First-principles data

* gaseous ZrF4(NCMe), name: (acetonitrile)tetrafluorozirconium: ωB97M-V//ωB97X-D3(BJ) N 2p share of the extra electron's orbital in the rearranged anion 38 %, C 2p share of the extra electron's orbital in the rearranged anion 24 %, Zr 4d share of the extra electron's orbital in the rearranged anion 15 %, C 2s share of the extra electron's orbital in the rearranged anion 6 %, F 2p share of the extra electron's orbital in the rearranged anion 5 %, share of the extra electron's orbital in the rearranged anion that lies outside the free atoms' occupied shells 7 %